* amorphous SiO2 with 4.1 OH/nm², HfI4 adsorbed on a full inhibitor layer of acetic acid (bound by AcOH + OH* → C2H3O2* + H2O; 3.4 per nm²), 1.45 nm² surface unit cell, gas-phase pressure of 10 Pa: transition-state theory on r2SCAN+rVV10 (remark: not checked against measurements; one patch of a glass that a learned potential made; the slab has a lower form; with estimated vibrations) base-10 logarithm of the equilibrium fractional coverage of the intact adsorbate at 250 °C, without reactions -0.2